Computed values

| crystal | symmetry | functional | magnetic moment [μB per atom] |
|---|---|---|---|
| ordered Ba0.5Ca0.5TiO3 | Amm2 | DFT-r2SCAN | 0.00 |
| Fe7Ni5 | Cmmm | DFT-r2SCAN | 1.99 |
| BiSc31O32(O2)16 | Cm | DFT-r2SCAN | 0.00 |
| Sc5TaN6 | C2/m | DFT-r2SCAN | 0.00 |
| half-Heusler ScNiSb | F-43m | DFT-r2SCAN | 0.00 |
| Bi2O2Se | I4/mmm | HSEsol | 0.00 |
| B1 YSb | - | DFT-r2SCAN | 0.00 |
| PdAl4Si | R-3m | DFT-r2SCAN | 0.00 |